Compound, Symmetry, Case, Method, Remark, Result
Nb2TiC3, C2/m, "Si substituting for C (site 1 of 2), 1 in 15", PBE, -, density of states within about 0.4 eV of the Fermi level 0.344 states/eV per atom
Zr2As3Se, P4mm, "neutral Zr vacancy (next to 8 As and 1 Se), 24-atom cell", PBEsol, -, density of states within about 0.4 eV of the Fermi level 0.332 states/eV per atom
orthorhombic TaW, #65, "neutral V_{Ta}, 32-atom cell", PBE, -, density of states within about 0.4 eV of the Fermi level 0.744 states/eV per atom
TaNbAsP, Imm2, -, r2SCAN, -, density of states within about 0.4 eV of the Fermi level 0.197 states/eV per atom
rhombohedral TiNbCN, #160, "Cl_{C}, 7.69% Cl", r2SCAN, -, density of states within about 0.4 eV of the Fermi level 0.342 states/eV per atom
rhombohedral Ga, #166, -, rev-vdW-DF2, -, density of states within about 0.4 eV of the Fermi level 0.275 states/eV per atom
L10 PtPd, -, "Fe_{Pt}, under -0.75% of biaxial strain in the (001) plane, 25% Fe", PBEsol, -, density of states within about 0.4 eV of the Fermi level 1.273 states/eV per atom; spin polarisation near the Fermi level -26.20 %; net spin moment of the cell 4.944 μB; largest spin moment on one atom 3.290 μB
monoclinic Pd₄Ni₂SnGe₂, #6, -, PBEsol, -, density of states within about 0.4 eV of the Fermi level 0.298 states/eV per atom
NbMoS2Se2, P-6m2, "neutral Mo vacancy, 24-atom cell", rev-vdW-DF2, -, density of states within about 0.4 eV of the Fermi level 0.712 states/eV per atom
hexagonal BaFe₂Al₉, #191, -, PBEsol, doubtful, density of states within about 0.4 eV of the Fermi level 0.533 states/eV per atom
Pt, Fm-3m, "Ni substituting for Pt, 12.5% Ni", r2SCAN, -, density of states within about 0.4 eV of the Fermi level 1.257 states/eV per atom; spin polarisation near the Fermi level -30.50 %; largest spin moment on one atom 1.111 μB
tetragonal In₂NAs, #115, -, PBEsol, doubtful, density of states within about 0.4 eV of the Fermi level 0.157 states/eV per atom
GaAl, R-3m, "Sn substituting for Al, 1 in 16", LDA, doubtful, density of states within about 0.4 eV of the Fermi level 0.412 states/eV per atom
monoclinic W₃MoS₄Te₄, #6, -, r2SCAN, doubtful, density of states within about 0.4 eV of the Fermi level 0.243 states/eV per atom
monoclinic HfZrTi₂Mo₂N₆, #6, -, vdW-DF-cx, -, density of states within about 0.4 eV of the Fermi level 0.333 states/eV per atom
Ag3Al4, I4/mmm, "neutral N interstitial, 35-atom cell", r2SCAN, -, density of states within about 0.4 eV of the Fermi level 0.315 states/eV per atom